DFT results

AgCu2Pd5 in I4/mmm
functional: DFT (r2SCAN)
ω_p: 6.01 eV
square root of the mean-square Fermi velocity: 5.53 ×10⁵ m/s
bulk resistivity × electron mean free path: 8.66 ×10⁻¹⁶ Ω m²
minimum unscreened plasma frequency: 5.49 eV
largest intraband plasma frequency: 6.25 eV
product of resistivity and electron mean free path along the most favourable axis: 7.98 ×10⁻¹⁶ Ω m²

TaGa in Cmcm
functional: DFT (r2SCAN)
ω_p: 3.37 eV
square root of the mean-square Fermi velocity: 5.74 ×10⁵ m/s
bulk resistivity × electron mean free path: 27.3 ×10⁻¹⁶ Ω m²
minimum unscreened plasma frequency: 3.03 eV
largest intraband plasma frequency: 3.59 eV
product of resistivity and electron mean free path along the most favourable axis: 25.3 ×10⁻¹⁶ Ω m²

InFeBa2O6 in P4/mmm
functional: r2SCAN+U
ω_p: 2.58 eV
square root of the mean-square Fermi velocity: 2.68 ×10⁵ m/s
bulk resistivity × electron mean free path: 25.6 ×10⁻¹⁶ Ω m²
minimum unscreened plasma frequency: 0.92 eV
largest intraband plasma frequency: 3.10 eV
product of resistivity and electron mean free path along the most favourable axis: 19.1 ×10⁻¹⁶ Ω m²

Ba2NiPt3Sn4 in P-4m2
functional: DFT (r2SCAN)
ω_p: 4.01 eV
square root of the mean-square Fermi velocity: 5.25 ×10⁵ m/s
bulk resistivity × electron mean free path: 16.9 ×10⁻¹⁶ Ω m²
minimum unscreened plasma frequency: 2.86 eV
largest intraband plasma frequency: 4.47 eV
product of resistivity and electron mean free path along the most favourable axis: 13.1 ×10⁻¹⁶ Ω m²

Ga3Pt2Rh3 in Immm
functional: DFT (r2SCAN)
ω_p: 3.97 eV
square root of the mean-square Fermi velocity: 3.60 ×10⁵ m/s
bulk resistivity × electron mean free path: 13.1 ×10⁻¹⁶ Ω m²
minimum unscreened plasma frequency: 3.77 eV
largest intraband plasma frequency: 4.15 eV
product of resistivity and electron mean free path along the most favourable axis: 11.4 ×10⁻¹⁶ Ω m²

Pt6NbLi in P4/mmm
functional: DFT (r2SCAN)
ω_p: 4.33 eV
square root of the mean-square Fermi velocity: 4.01 ×10⁵ m/s
bulk resistivity × electron mean free path: 11.6 ×10⁻¹⁶ Ω m²
minimum unscreened plasma frequency: 3.71 eV
largest intraband plasma frequency: 4.61 eV
product of resistivity and electron mean free path along the most favourable axis: 10.6 ×10⁻¹⁶ Ω m²

Pd4TiZr2As4 in Pm
functional: DFT (r2SCAN)
ω_p: 1.08 eV
square root of the mean-square Fermi velocity: 2.34 ×10⁵ m/s
bulk resistivity × electron mean free path: 109 ×10⁻¹⁶ Ω m²
minimum unscreened plasma frequency: 0.86 eV
largest intraband plasma frequency: 1.28 eV
product of resistivity and electron mean free path along the most favourable axis: 83.3 ×10⁻¹⁶ Ω m²

InIrSr2C in P4/mmm
functional: DFT (r2SCAN)
ω_p: 4.20 eV
square root of the mean-square Fermi velocity: 6.37 ×10⁵ m/s
bulk resistivity × electron mean free path: 19.0 ×10⁻¹⁶ Ω m²
minimum unscreened plasma frequency: 4.16 eV
largest intraband plasma frequency: 4.28 eV
product of resistivity and electron mean free path along the most favourable axis: 18.0 ×10⁻¹⁶ Ω m²

Ru2Sr2GeN in Immm
functional: DFT (r2SCAN)
ω_p: 4.25 eV
square root of the mean-square Fermi velocity: 5.54 ×10⁵ m/s
bulk resistivity × electron mean free path: 16.8 ×10⁻¹⁶ Ω m²
minimum unscreened plasma frequency: 0.56 eV
largest intraband plasma frequency: 5.81 eV
product of resistivity and electron mean free path along the most favourable axis: 9.46 ×10⁻¹⁶ Ω m²

SnAg3Y2 in Fmmm
functional: DFT (r2SCAN)
ω_p: 3.18 eV
square root of the mean-square Fermi velocity: 3.96 ×10⁵ m/s
bulk resistivity × electron mean free path: 21.3 ×10⁻¹⁶ Ω m²
minimum unscreened plasma frequency: 3.09 eV
largest intraband plasma frequency: 3.26 eV
product of resistivity and electron mean free path along the most favourable axis: 18.7 ×10⁻¹⁶ Ω m²

GaPtMg2Sr in I4mm
functional: DFT (r2SCAN)
ω_p: 5.41 eV
square root of the mean-square Fermi velocity: 7.23 ×10⁵ m/s
bulk resistivity × electron mean free path: 12.7 ×10⁻¹⁶ Ω m²
minimum unscreened plasma frequency: 5.22 eV
largest intraband plasma frequency: 5.76 eV
product of resistivity and electron mean free path along the most favourable axis: 12.7 ×10⁻¹⁶ Ω m²

RhCo2La6 in P-31m
functional: r2SCAN+rVV10
ω_p: 3.36 eV
square root of the mean-square Fermi velocity: 3.56 ×10⁵ m/s
bulk resistivity × electron mean free path: 16.9 ×10⁻¹⁶ Ω m²
minimum unscreened plasma frequency: 3.36 eV
largest intraband plasma frequency: 3.37 eV
product of resistivity and electron mean free path along the most favourable axis: 15.9 ×10⁻¹⁶ Ω m²